First-principles data

Q: What does scalar-relativistic MP2 give for an isolated pair of neutral Sr and Xe atoms (lowest electronic state found, relative to the separate atoms) (remark: not checked against measurements)?
A: The potential energy of interaction with the atoms 0.4 Å apart is 5555.7 eV, the potential energy of interaction with the atoms 0.45 Å apart is 3968.6 eV, the potential energy of interaction with the atoms 0.5 Å apart is 2947.6 eV, the potential energy of interaction with the atoms 0.6 Å apart is 1722.6 eV, the potential energy of interaction with the atoms 0.7 Å apart is 1028.2 eV and the potential energy of interaction with the atoms 0.8 Å apart is 628.0 eV.

Q: What does scalar-relativistic PBE0 give for an isolated pair of neutral Pd and Hg atoms (lowest electronic state found, relative to the separate atoms) (remark: not checked against measurements)?
A: The potential energy of interaction with the atoms 0.4 Å apart is 8193.1 eV, the potential energy of interaction with the atoms 0.45 Å apart is 5706.2 eV, the potential energy of interaction with the atoms 0.5 Å apart is 4096.2 eV, the potential energy of interaction with the atoms 0.6 Å apart is 2263.7 eV, the potential energy of interaction with the atoms 0.7 Å apart is 1304.2 eV and the potential energy of interaction with the atoms 0.8 Å apart is 767.0 eV.

Q: What does scalar-relativistic PBE0 give for an isolated pair of neutral Ni and Cd atoms (lowest electronic state found, relative to the separate atoms) (remark: not checked against measurements)?
A: The potential energy of interaction with the atoms 0.7 Å apart is 608.0 eV, the potential energy of interaction with the atoms 0.8 Å apart is 366.7 eV, the potential energy of interaction with the atoms 0.9 Å apart is 230.8 eV, the potential energy of interaction with the atoms 1 Å apart is 147.7 eV, the potential energy of interaction with the atoms 1.1 Å apart is 95.12 eV and the potential energy of interaction with the atoms 1.2 Å apart is 61.24 eV.

Task: estimate the scalar-relativistic LDA result for a free pair of neutral argon and silver atoms (lowest electronic state found, relative to the separated-atom limit) (remark: not checked against measurements).
Answer: potential energy of interaction with the atoms 0.25 Å apart 8895.5 eV, potential energy of interaction with the atoms 0.3 Å apart 5931.2 eV, potential energy of interaction with the atoms 0.35 Å apart 4062.1 eV, potential energy of interaction with the atoms 0.4 Å apart 2833.4 eV, potential energy of interaction with the atoms 0.45 Å apart 2042.3 eV and potential energy of interaction with the atoms 0.5 Å apart 1510.9 eV